{"formula": "ordered Sn₀.₅Ge₀.₅O₂", "sg": "P-42₁m", "xc": "r2SCAN meta-GGA", "K_0 [GPa]": 224}
{"formula": "N5 Nb1 Ti2 Zr2", "sg": "Immm", "xc": "SevenNet-l3i5 (machine-learned potential)", "volume [A^3/atom]": 11.0}
{"formula": "W (wolfram)", "xc": "DFT-LDA", "K_0 [GPa]": 337, "lab value": "bulk modulus = 311 GPa (293 K)"}
{"formula": "TiMo3N4", "sg": "P2/m", "case": "+1.6% biaxial strain in the (001) plane, other dimensions held", "xc": "r2SCAN meta-GGA", "⟨d_NN⟩ [Å]": 2.170, "shortest Mo nearest-neighbour distance [Å]": 2.172, "largest Mo–ligand distance in the first coordination shell [Å]": 2.216}
{"formula": "Ca2 Hf1 O6 Ru1", "sg": "C2/m", "xc": "DFT (PBE)", "density of states within about 0.2 eV of the Fermi energy [states/eV per atom]": 0.324, "near-E_F spin polarization [%]": -99.91, "maximum spin magnetic moment on a single atom [μ_B]": 1.091}
{"formula": "GaInN2", "sg": "P-62m", "xc": "rev-vdW-DF2", "volume [A^3/atom]": 17.5}
{"formula": "Co2 Fe1 Ni1", "sg": "P4/mmm", "case": "+1% uniaxial strain along [100]", "xc": "MEAM (force field)", "energy relative to the unstrained structure [meV atom⁻¹]": 0.612, "axial stress under uniaxial loading (tensile positive) [GPa]": 1.751}
{"formula": "rosiaite-type strontium metaantimonate", "case": "+1.5% biaxial strain in the (0001) plane", "xc": "CHGNet 0.3.0 (machine-learned potential)", "energy relative to the unstrained structure [meV atom⁻¹]": 4.083, "⟨σ_∥⟩ (tension positive) [GPa]": 2.804}